At the r2SCAN level, plutonium oxyfluoride (#129) shows an energy offset ΔE to the next same-spin valence band of 0.26 eV.
According to r²SCAN+rVV10, Cs4CeSm3S8 (#166) has an energy offset ΔE to the next same-spin valence band of 1.97 eV and an energy offset to the valence-band maximum of the other spin channel of 1.95 eV.
At the r²SCAN+rVV10 level, RbMnAs (#129) shows an energy offset ΔE to the next same-spin valence band of 0.00 eV.
At the r²SCAN+U level, Ca2NbVO6 (#2) shows an energy offset ΔE to the next same-spin valence band of 0.00 eV.